| Compound | Space group | Case | Theory | Remark | Result |
|---|---|---|---|---|---|
| lanthanum and fluorine co-doped monoclinic Hf₀.₅Zr₀.₅O₂ (P21/c) with cation-site and anion-site dopant fractions of 3.12% and 1.56% respectively | - | stress-free, one quasi-random Zr16Hf15LaO63F cell | DFT (PBEsol) | - | mean static permittivity (at fixed strain) 19.7; lowest principal static permittivity (at fixed strain) 16.2; middle principal static permittivity (at fixed strain) 20.6; highest principal static permittivity (at fixed strain) 22.4 |
| amorphous ternary oxide containing indium and zinc in a mole ratio of 2 to 1 | - | In atom (bonded to 5 O at 2.09 to 2.21 Å), defect-free, quenched sample 2 | LAK on r²SCAN geometries | such values missed their lab check, which had only other elements; a learned potential made the glass | quadrupole coupling C_Q of ¹¹⁵In 312 MHz |
| cubic titanium mononitride (TiN) | Fm-3m, no. 225 | aluminum atoms randomly occupying titanium lattice sites, 12.0 per 100 lattice sites, or 24% of the Ti sites | LDA on PBEsol geometries | - | density of states at the Fermi level 0.32 states/(eV atom) |
| single W atom on free-standing monolayer 1H-MoSe₂ with a V_MoSe6 vacancy complex (one Mo and its six Se neighbours missing) | - | - | rev-vdW-DF2 on r²SCAN+rVV10 geometries | the same calculation in r2SCAN+rVV10 missed its lab check; the empty opening is metastable | binding energy (at its deepest site, against the free atom, positive if bound) 9.15 eV; energy relative to the free atom (at the transition state for passing through) -8.20 eV; energy relative to an adatom on the pristine sheet (at its deepest site) -7.41 eV; energy relative to an adatom on the pristine sheet (at the transition state for passing through) -6.46 eV |
| orthorhombic Sb2Se3 | Pnma | Ge on Sb's site, on the 4c site with 6 Se neighbours at a mean 2.95 Å, in the growth that favours it most, with chemical potentials relative to the elements of -0.07 eV for Ge and -0.1 eV for Sb | r²SCAN+rVV10 with HSE06 band edges | not checked against measurements | formation energy with Fermi level at valence band top (charge +3) -0.68 eV; formation energy with Fermi level at valence band top (charge +2) 0.30 eV; formation energy with Fermi level at valence band top (charge +1) 0.27 eV; formation energy with Fermi level at valence band top (charge -1) 1.02 eV; formation energy with Fermi level in mid gap 0.31 eV |
| one Br atom on free-standing monolayer h-BN with a divacancy | - | at the transition state for passing through | r²SCAN+rVV10 | bonds of the sheet break open | calculated gap between the filled and empty levels at Γ (in a periodic sheet of 70 atoms) 1.13 eV |
| model Ru native oxide: disordered RuO₂ overlayer on Ru(0001), 3.8 OH per nm² | - | reaction HfCl4 → HfCl3* + Cl* at a full inhibitor layer of (dimethylamino)trimethylsilane (bound by SiMe3(NMe2) + H* → SiC3H9* + C2H7N; 2.5 per nm²), less one molecule per cell,, 1.57 nm² cell, gas at 10 Pa | transition-state theory on optB88-vdW//r²SCAN+rVV10 | not checked against measurements; its electronic state is in doubt; one patch of a glass that a learned potential made; with estimated vibrations | log10 of the rate constant of the reaction from the adsorbed state in s⁻¹ (250 °C) -1.7 |
| amorphous ternary oxide containing indium and gallium in a mole ratio of 1 to 5 | - | Ga atom (bonded to 5 O at 1.90 to 1.98 Å), defect-free, quenched sample 2 | r²SCAN with semicore states | such values missed their lab check; a learned potential made the glass | quadrupole coupling C_Q of ⁷¹Ga 25.1 MHz |
| Cl-terminated Ge(111) (one Cl per surface Ge atom) | - | etch step (*Ge)3GeCl + HF(g) → (*Ge)2GeClF + *GeH (HF breaking the Ge-Ge back bond), 1.25 nm² cell | transition-state theory on r²SCAN+rVV10 | this method missed its lab check on barriers | log10 of the rate of crossing the barrier in s⁻¹ (from the gas at 1 Torr, per free site, 25 °C) -32.4; log10 of the rate of crossing the barrier in s⁻¹ (from the gas at 1 Torr, per free site, 250 °C) -17.4; log10 of the rate of crossing the barrier in s⁻¹ (from the gas at 1 Torr, per free site, 600 °C) -9.4; log10 of the rate constant of crossing the barrier in s⁻¹ (from the adsorbed state, 25 °C) -26.4; log10 of the rate constant of crossing the barrier in s⁻¹ (from the adsorbed state, 250 °C) -10.5 |
| Ru(acac)3* → Ru(acac)2* + acac* on H-precovered Ru(0001) (5.0 H/nm²) | - | 1.59 nm² cell, acac: acetylacetonate | r²SCAN+rVV10//rev-vdW-DF2 | the same calculation in rev-vdW-DF2 missed its lab check on clean surfaces' barriers; the search may have missed a lower arrangement of the layer; DFT didn't follow the whole path | activation barrier from the adsorbed reactant 0.32 eV |
| the reaction MoO2(acac)* → MoO(acac)* + O* on Mo(110) | - | acac: acetylacetonate | r²SCAN+rVV10//rev-vdW-DF2 | the same calculation in rev-vdW-DF2 missed its lab check; the barrier may be too low, as DFT didn't follow the whole path | activation barrier from the adsorbed reactant 0.30 eV |
| gas-phase reaction SiCl3(CH2CH2CH3) + Si(O)(OSiH3)2 → SiCl(OSiH3)2(OSiCl2(CH2CH2CH3)) | - | second reactant: a molecular model of a silanone, which is an Si=O; surface modeled: silica | ωB97X-D3(BJ) | - | reaction entropy at 298 K and 1 bar -192.6 J/(mol K); zero-point contribution to the reaction enthalpy 8.0 kJ/mol |
| beta-trisilicon tetranitride | - | N vacancy (V_N), charge +2, spin 1/2, on the N site with 3 Si at a mean 1.73 Å, about Cs symmetry, nucleus: N with 3 Si at 1.68 to 1.76 Å, 4.71 Å from the atom with the most spin | r²SCAN on HSE06 geometries | this charge is never the stable one | quadrupole coupling eQVzz/h of ¹⁴N -1.83 MHz; net spin on the atom (in its Voronoi cell) 0.042 electrons |
| gaseous Ni(CO)(N2) | - | name: carbonyl(dinitrogen)nickel | ωB97M-V without VV10//ωB97X-D3(BJ) | not checked against measurements | mean static electronic polarizability 9.82 Å³ |
| isolated neutral He–He diatomic system | - | lowest electronic state found, classical scattering by the repulsive part of the potential, by centre-of-mass energy | scalar-relativistic LDA | the same calculation in r2SCAN missed its lab check on noble gases' repulsion below 80 eV | momentum-transfer cross section (at 100 eV) 0.302 Å²; momentum-transfer cross section (at 300 eV) 0.0825 Å² |
| TiN(001)/m-HfO₂(010)/TiN(001) stack with 3.7 extra O atoms per nm² | - | O atom (bonded to 1 Ti at 1.93 Å and 2 Hf at 2.13 to 2.25 Å; 3.1 Å from the defect's centre; 2.1 Å into the monoclinic HfO2(010) from the electrode's outer plane) at O on N's site (in the electrode's outer plane) in a stack | LAK ΔSCF on r²SCAN geometries | atoms' shifts narrowly missed their lab check; one small model of the interface | core-level O 1s binding-energy shift (relative to the same atom without the defect) 0.05 eV |